Simulation summary

a-SiO2 with a surface OH coverage of 4.1 per nm², HfCl4 adsorbed on a full inhibitor layer of 1,3-dimethylimidazol-2-ylidene (bound by IMe + H* → C5H9N2*; 0.7 per nm²), cell footprint 1.45 nm² / r2SCAN+rVV10 (remark: one patch of a glass that a learned potential made; the slab has a lower form) / shortest distance from the molecule's Cl to the surface's H 2.05 Å / shortest distance from the molecule's Hf to the surface's O 2.01 Å / height of the precursor's Hf above the undisturbed layer's top heavy atom 0.1 Å / net Bader charge of the adsorbed molecule -0.12 e
H-terminated Ge(100)-(2×1) with one H per dimer atom, reaction Ge-H* + AlMe2(OiPr) → Ge-AlMe(OiPr)* + CH4 (ligand exchange on a hydrogen-ended surface), cell cross-section 1.28 nm² parallel to the surface / transition-state theory on rev-vdW-DF2//r2SCAN+rVV10 (remark: not checked against measurements) / log10 of the rate constant of crossing the barrier in s⁻¹ (from the adsorbed state, 100 °C) 1.0 / log10 of the rate constant of crossing the barrier in s⁻¹ (from the adsorbed state, 200 °C) 3.5 / log10 of the rate constant of crossing the barrier in s⁻¹ (from the adsorbed state, 300 °C) 5.2 / log10 of the rate constant of crossing the barrier in s⁻¹ (from the adsorbed state, 400 °C) 6.3
tetragonal Sc2MgGa2 (P4/mbm, #127), structure optimized with r2SCAN / r2SCAN+SOC + Boltzmann transport with a constant relaxation time (remark: the same calculation in r2SCAN missed its lab check on Hall coefficients for a constant mean free path) / ordinary weak-field Hall coefficient at 295 K (negative if electron-like) (field along a) 2.73 ×10⁻¹⁰ m³/C / ordinary weak-field Hall coefficient at 295 K (negative if electron-like) (field along c) -1.41 ×10⁻¹⁰ m³/C / ordinary weak-field Hall coefficient at 295 K (negative if electron-like) (averaged over directions) 1.35 ×10⁻¹⁰ m³/C
the aqueous cleavage of the Si-Si bond of SiH2(OH)-SiH2BH3⁻ (a cluster model of boron-doped silicon) by HF2⁻, 3 further explicit waters, etchant at 1 mol/L, associative path / PBE0-D3(BJ)/SMD//B3LYP-D4 (remark: this method missed its lab check; continuum solvation is poor at so high a charge) / Gibbs energy barrier at 25 °C (largest rise from the reactants or any minimum reached first) 129.3 kJ/mol / log10 of the Eyring rate per bond in s⁻¹ (25 °C, 1 mol/L of etchant) -9.9
bare Co(0001) slab, reaction aniline → C6H6N* + H* (by C-H scission), cell footprint 0.84 nm² / RPBE//r2SCAN+rVV10 (remark: r2SCAN+rVV10 missed its lab check on barriers) / activation barrier (from the adsorbed state) 1.05 eV / transition-state energy (relative to the separated reactants) 1.29 eV
isolated slab with 5 metal-atom layers built from bulk P21/c HfO2 in the (-111) orientation, 4 HF adsorbed on each surface per 44 Å² cell / r2SCAN+rVV10 (remark: not checked against measurements) / effective coordination number in cation layer 1 (counted from the surface, mean of both faces) 7.1 / effective coordination number in cation layer 2 (counted from the surface, mean of both faces) 6.7 / effective coordination number in cation layer 3 (counted from the surface, mean of both faces) 6.7
amorphous 5:1:6 indium-gallium-zinc oxide, O atom (bonded to 2 In and 2 Zn; to 1 In and 3 Zn without the defect; 2.29 Å from the defect) at an O vacancy holding one H (charge -1; as H on metal; the missing O was bonded to 1 In and 3 Zn; nearest metals Zn at 1.6 Å, Zn at 1.8 Å, In at 2.0 Å, Zn at 2.2 Å and Zn at 3.1 Å) / r²SCAN (remark: such values missed their lab check; a learned potential made the glass; it may ionize in a larger cell; metals trap two of the electrons, and in HSE06 such forms are almost never as stable as charge +1) / quadrupole coupling C_Q of ¹⁷O 3.04 MHz / field-gradient asymmetry η 0.79
interstitial H near the interface of monoclinic HfO2(001) on amorphous SiO2, 4.4 Å into the amorphous SiO2 from interface 2, bonded to 1 O at charge +1, bonded to 1 Si at charge -1 / TASK (remark: one site in one model; a metastable level in HSE06; its depth differs with its charge; the same calculation in HSE06 missed its lab check) / transition level above valence band of monoclinic HfO2 (+1/0) 4.24 eV
wurtzite aluminum nitride (P63mc, #186), point defect N_Al, charge -3, spin 1/2, about C1 symmetry, nucleus: Al with 5 N at 1.83 to 2.17 Å, 1.97 Å from the atom with the most spin / DD-PBE0 on HSE06 geometries / quadrupole coupling eQVzz/h of ²⁷Al -7.75 MHz / net spin on the atom (in its Voronoi cell) 0.001 electrons
orthorhombic ZrNiH (Cmcm, #63), r2SCAN cell and atomic positions, with b > c > a / r²SCAN / product ρλ of resistivity and mean free path (constant mean free path, along a) 7.16 ×10⁻¹⁶ Ω m² / product ρλ of resistivity and mean free path (constant mean free path, along b) 31.5 ×10⁻¹⁶ Ω m² / product ρλ of resistivity and mean free path (constant mean free path, along c) 8.99 ×10⁻¹⁶ Ω m² / product ρλ of resistivity and mean free path (constant mean free path, from the conductivity's mean over directions) 10.6 ×10⁻¹⁶ Ω m²
second intermediate of Si-O bond breaking in the aqueous etching of SiO2 by HF (modeled with the Si(OSiH3)2Cl-OSiH3 cluster), 3 further explicit waters, etchant at 1 mol/L, associative path; at this point: adduct / B3LYP-D4/C-PCM (remark: a structure keeps a stray imaginary mode) / Si-O distance (bond to the leaving group) 1.822 Å / Si-F distance (new bond) 1.621 Å / angle between the new bond and the bond to the leaving group 89 degrees
the gas-phase dissociative ionization e⁻ + ScCl2(NHMe) → ScCl2 + NHMe⁺ (rearranged) + 2 e⁻ / r2SCAN-D4//ωB97X-D3(BJ) (remark: not checked against measurements) / thermochemical threshold energy at 0 K 10.23 eV